At the DFT (LDA) level, the neutral Hf self-interstitial (Hf_i) in Li2HfF6 (P-31m, No. 162) (periodic cell with 27 atoms) shows a calculated largest spacing between adjacent energy levels near the Fermi level of 4.249 eV and a calculated highest occupied to lowest unoccupied eigenvalue gap of 0.466 eV.
According to DFT-PBE, the (11-20) surface of ordered Na1.5Li1.5Sb (P3m1, No. 156) (10.1 Å thin film) has a mean NN distance of 2.887 angstrom, a film thickness t from the outermost nuclear positions of 8.295 angstrom and a minimum distance between any two atoms of 2.645 angstrom.